Computed values

r2SCAN+SOC gives the (010) surface plane of orthorhombic Pt$_{2}$B in Fddd, No. 70 (8.6 Å film) a computed band gap E$_{g}$ of 0.0 eV.
HSE06+D3(BJ) gives iodine replacing selenium (I$_\text{Se}$) (site 1 of 3) in trigonal PtSn$_{2}$S$_{3}$Se$_{3}$ in P3m1, No. 156 (1 in 12) (remark: doubtful) a computed largest gap near E$_{F}$ of 0.656 eV.
PBEsol gives the (100) surface plane of tetragonal NiCo$_{3}$ in I4/mmm, No. 139 (5.2 Å film) a surface energy per unit area of 3.0 J m⁻².
MACE-MPA-0 (machine-learned potential) predicts that the (101) surface plane of tetragonal Zn$_{4}$IrSc$_{5}$ in P4/mmm, No. 123 (12.8 Å film) has a surface energy per unit area of 1.4 J m⁻².